Calculated properties

- trigonal lanthanum yttrium oxide (LaYO₃) [P3m1], (0001) plane strained biaxially by -0.75%: PET-OMat-S (machine-learned potential) cell volume per atom 15.1 Å3/atom
- monoclinic B₂Al₂PSb₂As [C2]: PET-OMAD-S (machine-learned potential) cell volume per atom 19.6 Å3/atom
- orthorhombic La-Y-Co compound LaYCo [Immm], under 6 GPa: HSE06 cell volume per atom 23.3 Å3/atom
- orthorhombic barium iridium boride (BaIr₂B₂) [Fddd]: r2SCAN cell volume per atom 16.1 Å3/atom
- rhombohedral indium lead chloride (In₂PbCl₆) [R3]: vdW-DF3-opt2 cell volume per atom 27.6 Å3/atom
- tetragonal barium gold aluminum germanide (BaAuAl₂Ge) [I4mm]: HSE06 cell volume per atom 22.3 Å3/atom
- orthorhombic Mo-Rh-Co compound Mo₂RhCo [Pmmm], uniaxially strained by +3.6% along [001]: PBEsol cell volume per atom 13.7 Å3/atom
- trigonal Ga₅AlN₂As₄ [P3m1]: HISS cell volume per atom 18.4 Å3/atom
- rhombohedral Ba₃SeO₆ [R3̄]: r2SCAN cell volume per atom 15.8 Å3/atom
- rhombohedral HgCd₃STe₃ [R3m]: Stillinger-Weber (force field) cell volume per atom 31.4 Å3/atom
- V3MoW [Cmcm]: HSEsol cell volume per atom 13.7 Å3/atom
- ZnPb4Se2Te3 [I-4m2]: r2SCAN cell volume per atom 40.1 Å3/atom
- cubic V-Pt-Ni compound V₆PtNi [Pm3̄]: HSE12 cell volume per atom 12.9 Å3/atom
- monoclinic tin tantalum niobium oxide (SnTaNbO₆) [Cm]: SevenNet-l3i5 (machine-learned potential) cell volume per atom 15.0 Å3/atom
- Pd4Au [Immm], +0.5% biaxial strain in the (010) plane: EAM (force field) cell volume per atom 15.2 Å3/atom
- BeHg4S4Te [R3m]: PBEsol+U cell volume per atom 24.8 Å3/atom